{"compound": "amorphous Al₂O₃ bearing 7.2 OH groups per square nanometer", "system": "surface O atom (bonded to 3 Al; accepting an H bond from O; 2.9 Å below the adsorbate-free surface's top heavy atom) beside intact adsorbed SiHCl3, θ = 0.90 nm⁻²", "method": "r2SCAN+rVV10", "remark": "one small patch, and a learned potential made the glass; the surface is metastable, as it has a lower form; at best metastable, as a reacted form is lower; a bond of the surface opens", "shortest O–Al bond length [Å]": 1.78, "length of the longest oxygen–aluminum bond [Å]": 1.92, "H···A distance as acceptor A in O–H···A [Å]": 1.62}